Within DFT-HSE06, indium aluminum selenide (InAlSe$_2$) (#2) (remark: doubtful: it includes the strain energy of another functional's geometry) is found to have a formation energy per atom of -0.77 eV atom⁻¹. Within DFT-r2SCAN, In$_5$GaPAs$_5$ (#8) is found to have a formation energy per atom of -0.39 eV atom⁻¹. Heusler TiPd$_2$Al (#225) was studied in DFT-PBEsol, where its formation energy per atom equals -0.77 eV atom⁻¹. Within LAK, InGa3AsPSb2 (I212121) (remark: doubtful: it includes the strain energy of another functional's geometry) is found to have a formation energy per atom of -0.34 eV atom⁻¹. Zr2Ir2NiCuAl2 (P-4m2) was studied in DFT-PBEsol, where its formation energy per atom equals -0.68 eV atom⁻¹. Within WC, CdZn$_4$S$_2$Te$_3$ (#8) (remark: doubtful: it includes the strain energy of another functional's geometry) is found to have a formation energy per atom of -0.42 eV atom⁻¹. Within DFT-HSE06, LaAg5F8 (I-4m2) (remark: doubtful: it includes the strain energy of another functional's geometry) is found to have a formation energy per atom of -2.00 eV atom⁻¹. W$_3$Mo$_2$ intermetallic (#69) was studied in optB88-vdW (remark: doubtful: it includes the strain energy of another functional's geometry), where its formation energy per atom equals 0.00 eV atom⁻¹. cesium silver oxide (CsAgO) (#139) was studied in DFT-PBEsol, where its formation energy per atom equals -0.79 eV atom⁻¹. MnFeAu$_4$Pd$_3$ intermetallic (#8) was studied in DFT-r2SCAN, where its formation energy per atom equals -0.20 eV atom⁻¹. Within DFT-r2SCAN, lithium iron chloride (LiFeCl$_4$) (#82) is found to have a formation energy per atom of -1.41 eV atom⁻¹. Within DFT-HSE06, Rh$_3$Co$_7$ intermetallic (#38) (remark: doubtful: it includes the strain energy of another functional's geometry) is found to have a formation energy per atom of -0.06 eV atom⁻¹. Cu2SiSe4 (I-42m) was studied in vdW-DF3-opt1 (remark: doubtful: it includes the strain energy of another functional's geometry), where its formation energy per atom equals -0.20 eV atom⁻¹. yttrium indium nitride (YInN$_2$) (#47) was studied in DFT-r2SCAN, where its formation energy per atom equals -0.99 eV atom⁻¹. Ta$_2$RuNi$_5$ intermetallic (#65) was studied in N12, where its formation energy per atom equals -0.33 eV atom⁻¹. Ta2Nb2C3 (R-3m) was studied in optB88-vdW (remark: doubtful: it includes the strain energy of another functional's geometry), where its formation energy per atom equals -0.65 eV atom⁻¹. Within r2SCAN+D3(BJ), Bi$_7$SbO$_4$S$_8$ (#107) is found to have a formation energy per atom of -0.80 eV atom⁻¹. In$_7$Sn$_5$ intermetallic (#25) was studied in DFT-PBEsol, where its formation energy per atom equals -0.01 eV atom⁻¹. Zr$_2$TaSeS$_4$Te (#8) was studied in rev-vdW-DF2 (remark: doubtful: it includes the strain energy of another functional's geometry), where its formation energy per atom equals -1.37 eV atom⁻¹. Within DFT-r2SCAN, calcium yttrium nickel arsenide (CaYNi$_2$As$_2$) (#164) is found to have a formation energy per atom of -1.07 eV atom⁻¹. Within AM05, cadmium tin oxide (CdSnO$_3$) (#161) (remark: doubtful: it includes the strain energy of another functional's geometry) is found to have a formation energy per atom of -1.37 eV atom⁻¹. CuAsSe$_2$ (#33) was studied in DFT-PBEsol, where its formation energy per atom equals -0.05 eV atom⁻¹. In the lab, CuAsSe2 (phase not stated) shows a formation enthalpy of -73.8 kJ/mol, or -0.191 eV/atom (298 K, EMF). Ti$_2$Ru$_3$Al intermetallic (#123) was studied in DFT (LDA) (remark: doubtful: it includes the strain energy of another functional's geometry), where its formation energy per atom equals -0.74 eV atom⁻¹. Within DFT-r2SCAN, osmium silicide (OsSi$_2$) (#64) is found to have a formation energy per atom of -0.48 eV atom⁻¹. As measured, it has a formation enthalpy of -24.6 kcal/mol (298 K). Ni$_6$Sn$_4$InBi intermetallic (#38) was studied in TM (remark: doubtful: it includes the strain energy of another functional's geometry), where its formation energy per atom equals -0.24 eV atom⁻¹. YClBr$_2$ (#12) was studied in r2SCAN+D3(BJ), where its formation energy per atom equals -2.47 eV atom⁻¹. Within r2SCAN+SOC, HfPd$_5$In$_4$ intermetallic (#123) (remark: doubtful: it includes the strain energy of another functional's geometry) is found to have a formation energy per atom of -0.60 eV atom⁻¹. Within MACE-MPA-0 (machine-learned potential), niobium telluride (Nb$_2$Te$_3$) (#12) is found to have a formation energy per atom of -0.48 eV atom⁻¹. In$_5$AlAs$_2$P$_4$ (#1) was studied in DFT-HSE06, where its formation energy per atom equals -0.39 eV atom⁻¹. Within DFT-PBEsol, Ni$_8$SiGe$_7$ (#146) is found to have a formation energy per atom of -0.27 eV atom⁻¹. Within DFT-r2SCAN, magnesium niobium arsenide (Mg$_2$NbAs$_3$) (#36) is found to have a formation energy per atom of -0.47 eV atom⁻¹. Within DFT-PBEsol, Cd$_2$HgSeTe$_2$ (#156) is found to have a formation energy per atom of -0.33 eV atom⁻¹.